1. Ag2 Hg1 I4 (space group No. 111), Li incorporated on the Hg sublattice, in equilibrium with the host's decomposition products: r2SCAN+rVV10 with HSE06 band edges (remark: further charges may be stable) defect formation energy at mid-gap 0.36 eV